First-principles data

Task: estimate the rev-vdW-DF2 result for I(ads) as an atomic adsorbate on Si-terminated CoSi2(111).
Answer: nearest surface Co distance from adsorbate I 2.67 Å and nearest surface Si distance from adsorbate I 2.74 Å

Task: estimate the r2SCAN+rVV10 result for EtI adsorbed on bare Co(0001) (coverage 1.19 per nm², intact) (remark: at best metastable, as a reacted form is lower in r2SCAN+rVV10).
Answer: minimum I-Co distance between adsorbate I and surface Co 2.61 Å, largest-magnitude change in I-C bond length on adsorption (signed) 0.084 Å, largest change in C-C bond length on adsorption -0.009 Å and largest-magnitude change in C-H bond length on adsorption (signed) 0.006 Å